Simulation summary

| Compound | Symmetry | Functional | Result |
|---|---|---|---|
| monoclinic C14H15FeNO2 | P2_1 | r2SCAN+rVV10 | mean Bader charge (N) -1.25 e; mean Bader charge (H) 0.11 e; mean Bader charge (Fe) 0.84 e; mean Bader charge (C) 0.08 e; mean Bader charge (O) -1.16 e |
| monoclinic Mn2Pd4Pt3 | C2/m | DFT (r2SCAN) | mean Bader charge (Mn) 1.04 e; mean Bader charge (Pd) -0.17 e; mean Bader charge (Pt) -0.46 e |